Computed values

According to r2SCAN+rVV10, orthorhombic Y3Ge4(001)/orthorhombic BaTiO3(010) has a shortest film–substrate distance of 2.18 Å and a potential step due to the interface dipole of -0.479 eV. At the r2SCAN+rVV10 with HSE06 band edges level, Fm-3m Au(110) on Immm Sr2PdO3(001) (remark: this method failed a lab check: a barrier's change between two metals on one substrate) shows an electron barrier height of 0.800 eV and a hole barrier height of 1.23 eV. At the r2SCAN+rVV10 with HSE06 band edges level, a film of monoclinic MnPS3(001) on rhombohedral CaPtF6(01-12) shows a hole barrier from MnPS3 into CaPtF6 of 2.28 eV and an electron barrier from CaPtF6 into MnPS3 of 0.621 eV. According to r2SCAN+rVV10 with HSE06 band edges, the tetragonal MnPd(110)/orthorhombic SrGd2O4(100) interface (remark: this method failed a lab check: a barrier's change between two metals on one substrate; 4f levels left out) has an electron barrier height of 2.47 eV and a hole barrier height of 2.62 eV. At the r2SCAN+rVV10 level, BL InOCl (remark: this method failed a lab check: normal stiffness) shows a normal stiffness of 33.7 GPa/nm. According to r2SCAN+rVV10 with HSE06 band edges, a film of trigonal MgBe2N2(0001) on cubic Si(111) has a hole barrier from MgBe2N2 into Si of -1.24 eV and an electron barrier from Si into MgBe2N2 of 3.07 eV. At the r2SCAN+rVV10 level, bcc Mo(100)/cubic SrSe(100) shows a shortest film–substrate distance of 2.89 Å and a potential step due to the interface dipole of 2.03 eV. At the r2SCAN+rVV10 level, the Cu(111)–Na2O(110) interface shows an equilibrium interface separation d_eq of 2.38 Å. At the r2SCAN level, a C49-TiSi2/SiGe(100) stack shows an interfacial energy of 1.55 J m-2. At the r2SCAN+rVV10 level, rhombohedral Bi3Se4(0001)/hexagonal ZnS(0001)A [4H polytype] (remark: this method failed a lab check: work of separation) shows a work of separation W_sep of 0.664 J m-2. According to r2SCAN+rVV10 with HSE06 band edges, a film of orthorhombic AlGaN2(010) [wurtzite (10-10)] on hexagonal AlN(10-10) has a hole barrier from AlGaN2 into AlN of 0.377 eV and an electron barrier from AlN into AlGaN2 of -0.879 eV. According to r2SCAN+rVV10 with HSE06 band edges, a film of rhombohedral Bi2Te2Se(0001) on cubic Si(111), lattice match 3 has a hole barrier from Bi2Te2Se into Si of -0.356 eV and an electron barrier from Si into Bi2Te2Se of -1.18 eV. At the r2SCAN level, Er6Pd2Al (Immm) shows an E_form of -0.58 eV/atom. At the r2SCAN+rVV10 level, cubic MgAg(110)/cubic SiGe(110) (remark: this method failed a lab check: work of separation) shows a work of separation W_sep of 2.00 J m-2. According to HSE06 + spin-orbit coupling, In0.6875Al0.3125As0.8125P0.1875/In0.6875Ga0.3125As on InP(001) has an electron barrier from In0.6875Al0.3125As0.8125P0.1875 into In0.6875Ga0.3125As of -0.456 eV, a hole barrier from In0.6875Al0.3125As0.8125P0.1875 into In0.6875Ga0.3125As of -0.239 eV, a calculated E_g(In0.6875Al0.3125As0.8125P0.1875) of 1.17 eV and a calculated E_g(In0.6875Ga0.3125As) of 0.477 eV. At the r2SCAN+rVV10 with HSE06 band edges level, the monoclinic MoO2(010)/antifluorite Li2O(111) interface (remark: this method failed a lab check: a barrier's change between two metals on one substrate) shows an electron barrier height of 5.76 eV and a hole barrier height of 0.910 eV.